First-principles data

[HSE06] La3Y2(10-11) slab (space group R-3m), 9.3 Å thick film (remark: doubtful: it includes the strain energy of another functional's geometry): γ_surf = 0.96 J/m^2
[PBEsol] strontium metavanadate (SrV2O6) (space group C2/m), (1 1 0) surface plane, 10.0 Å thick film (remark: doubtful: this method may have relaxed the cell to another structure than the given one): γ_surf = 0.49 J/m^2
[PBEsol] Mn3Si4(1 0 1) slab (space group I4/mmm), 8.5 Å thick film: γ_surf = 2.69 J/m^2
[r2SCAN] Au3Al2(1 0 0) slab (space group Pnma), 17.9 Å thick film: γ_surf = 1.32 J/m^2
[PBEsol] Ag3Al(0 0 1) slab (space group C2/c), 9.4 Å thick film: γ_surf = 0.99 J/m^2
[LDA] RbGeO6I (space group P312), (11-20) surface, 7.6 Å film (remark: doubtful: it includes the strain energy of another functional's geometry): γ_surf = 1.09 J/m^2
[HSE06] Sc2RuCo(1 1 0) slab (space group Fm-3m), 11.0 Å thick film (remark: doubtful: it includes the strain energy of another functional's geometry): γ_surf = 2.19 J/m^2
[HSE06] PdNiSn2 (space group P-3m1), (11-20) surface, 8.0 Å film (remark: doubtful: it includes the strain energy of another functional's geometry): γ_surf = 1.21 J/m^2
[r²SCAN+rVV10] SrCuCo2F8(0 1 0) slab (space group Cmmm), 3.6 Å thick film (remark: doubtful: the run may have ended in a false, metastable or unconverged electronic or spin state): γ_surf = 0.60 J/m^2
[HSEsol] Fe3Si (space group P63/mmc), (0001) surface, 8.1 Å film (remark: doubtful: it includes the strain energy of another functional's geometry): γ_surf = 1.86 J/m^2
[LDA] Ni3Te2Se4 (space group C2/m), (110) surface, 14.4 Å film (remark: doubtful: it includes the strain energy of another functional's geometry): γ_surf = 0.95 J/m^2
[PBEsol] RbMgSb(1 0 0) slab (space group P4/nmm), 17.0 Å thick film: γ_surf = 0.45 J/m^2
[PBEsol] Ag3Cu4(11-20) slab (space group R-3m), 4.1 Å thick film: γ_surf = 1.40 J/m^2
[HSE06] Hf3Zr3AuSb2 (space group P-62m), (10-10) surface, 6.7 Å film (remark: doubtful: it includes the strain energy of another functional's geometry): γ_surf = 1.85 J/m^2
[HSE03] RhCoCu2Al6(11-20) slab (space group P3m1), 4.1 Å thick film (remark: doubtful: it includes the strain energy of another functional's geometry): γ_surf = 1.54 J/m^2
[HSE06] BaZnAl3(1 0 0) slab (space group I-4m2), 13.4 Å thick film (remark: doubtful: it includes the strain energy of another functional's geometry): γ_surf = 0.86 J/m^2